{"compound": "clean (10-10) surface of GaN", "system": "recoil ejection of Ga from the surface, Ga sitting 0.26 Å below the top atom, 3-fold coordinated to substrate N, kicked straight out along the normal, lateral cell area 0.99 nm², 0 K", "method": "r²SCAN", "mean length of its Ga-N bonds to the surface (before the kick) [Å]": 1.87, "Bader charge of the kicked Ga (before the kick) [e]": 1.49, "mean Bader charge of the N bonded to it (before the kick) [e]": -1.55}